At the transition-state theory with Eckart tunneling on r²SCAN-D4//ωB97X-D3(BJ) level, the gas-phase reaction of (1,3-butadiene)(cyclopentadienyl)rhodium with HI to form Rh(CH2CHCHCH2)I and cyclopentadiene (remark: the same calculation in ωB97M-V missed its lab check on rates) shows a log10 of the high-pressure-limit rate constant (cm³ molecule⁻¹ s⁻¹) at 100 °C of -20.9, a log10 of the high-pressure-limit rate constant (cm³ molecule⁻¹ s⁻¹) at 200 °C of -19.4, a log10 of the high-pressure-limit rate constant (cm³ molecule⁻¹ s⁻¹) at 300 °C of -18.5 and a log10 of the high-pressure-limit rate constant (cm³ molecule⁻¹ s⁻¹) at 400 °C of -17.8.
At the DFT-HSE06 level, the C–Be complex (C_i–Be_C) in diamond (C) (charge -1, spin 1/2, about C1 symmetry, nucleus: C with 4 C at 1.48 to 1.56 Å, 2.05 Å from the atom with the most spin) (remark: this charge is never the stable one) shows a smallest-magnitude principal value of the ¹³C hyperfine tensor of 46.7 MHz, an A(¹³C) principal value (second largest in magnitude) of 47.5 MHz, a ¹³C hyperfine principal value A_zz (largest in magnitude) of 58.0 MHz and a core contribution to A_iso(¹³C) of -1.72 MHz.
At the DFT-r2SCAN level, P migration by the interstitial mechanism in VSi2 [P6222] (on the way P takes a site of Si and pushes that atom out, at the highest saddle for diffusion in three dimensions, P next to 5 Si and 5 V, host Si displaced off the lattice sites) shows a nearest P–Si separation of 2.23 angstrom, a nearest P–V separation of 2.38 angstrom and a distance from P to the nearest ideal Si lattice site (vacant) of 0.23 angstrom.
According to HISS, an O vacancy with added H near the interface of SiO2 on Si(001) (0.5 Å into the amorphous SiO2 from interface 1) (remark: one site in one model; the same calculation in HSE06 missed its lab check) has a (+1/0) charge transition level above the Si VBM of 1.13 eV and a (0/-1) charge transition level above the Si VBM of 1.37 eV.